Computed values

When sphalerite-type GaN with Mg and Ge occupying 16.7% and 16.7% of the cation sublattice, respectively (0 GPa, Ga32Mg8Ge8N48 quasirandom supercell, single configuration) is calculated with GGA-PBEsol (remark: not checked against measurements), the a-axis lattice constant is 4.520 Å.
When the reaction Si-O + HBr → Si-Br + H-O of one molecule with one Si-O bond in H-free amorphous silicon oxycarbide with 9 at.% C (Si42C10O64 model) (for one 1.68 Å Si–O bond selected for low transition-state energy, attacked Si coordinated by 3 O and 1 C, leaving O by 2 Si, Si–O–Si angle 125°) is calculated with rev-vdW-DF2 on r²SCAN+rVV10 geometries (remark: not checked against measurements; the glass is a bond-switching model), the insertion energy of the intact molecule from the gas phase to a site beside the bond in the empty glass is -0.50 eV.
We ran r²SCAN+rVV10 on a free-standing (111) film of 6 cation layers cut from polar orthorhombic (Pca21) Hf0.5Zr0.5O2 (polar axis c, Hf and Zr in alternate planes, with 1 × (OH⁻ added on the positive face and H⁺ added on the negative face), doped with 2 Y for Hf and 1 O vacancy per 45 Å² cell, dopants in the outermost cation layer at the polarization's negative face) (remark: not checked against measurements; includes a lasting rearrangement of the host) and found that its mean doping-induced bond-vector change in cation layer 1 from the positive polar face is 0.00 Å, its mean doping-induced bond-vector change in cation layer 2 from the positive polar face is 0.00 Å, its mean doping-induced bond-vector change in cation layer 3 from the positive polar face is 0.01 Å, its mean doping-induced bond-vector change in cation layer 4 from the positive polar face is 0.02 Å, its mean doping-induced bond-vector change in cation layer 5 from the positive polar face is 0.11 Å and its mean doping-induced bond-vector change in cation layer 6 from the positive polar face is 0.65 Å.
When interstitial Cu in zinc-blende GaSb [F-43m] (in the lowest form on its migration path) is calculated with r²SCAN (remark: a rival form or path lies close; not checked against measurements), the ΔV_rel (q = +1, E_F = E_V) is 11.9 Å^3 and the relaxation volume in charge state +1 with the Fermi level at the conduction band minimum is 34.6 Å^3.
When loss of one H atom from adsorbed AlH(CH3) to the surface, forming Al(CH3)* and H*, on Al-terminated NiAl(100) is calculated with r²SCAN+rVV10//rev-vdW-DF2 (remark: this method puts whole depositions too far uphill), the ΔE_rxn (species adsorbed separately) is -0.23 eV.
We ran r²SCAN on Ru at the Ir(111)/TiN(001) coincidence interface (one impurity atom per 1.02 nm², near-coincidence match of 16:11 surface cells, in-plane rotation 4.3°, misfit accommodated by straining TiN 3.6% and 0.3%) (remark: this method missed its lab check; an idealized interface, with no sites tried inside the TiN) and found that its Δ(2γ_int) per solute atom in the Rice-Wang model, solute on the Ir fracture surface (negative = embrittling) is -0.11 eV and its change in the Griffith work of interfacial separation due to the solute (solute on the Ir fracture surface) is -0.02 J m-2.
We ran DLPNO-CCSD(T)/CBS//B3LYP-D4 plus ωB97M-V/SMD solvation on Si–H bond cleavage in Si(SiH3)3-H (Si cluster model) by H2O in aqueous solution (etchant at 1 mol/L, no additional explicit waters, direct adduct-free path) (remark: this method missed its lab check) and found that its activation free energy at 25 °C (largest rise from the reactants or any earlier minimum) is 203.4 kJ mol⁻¹ and its log10(k_Eyring/s⁻¹) per bond at 25 °C in pure water is -22.8.
We ran GGA-PBEsol on the band of the symmetric W-N stretch of N bonded to two C and two W (mixed with the motion of the slab's own bonds; one mode per cell) at the reacting site after the step SiMe3(NMe2) → SiMe3* + NMe2* on bare W(110) surface (lateral cell size 1.1 nm²) (remark: not checked against measurements; the product may have lower forms) and found that its infrared intensity per cell for polarization perpendicular to the surface is 0.9 km/mol.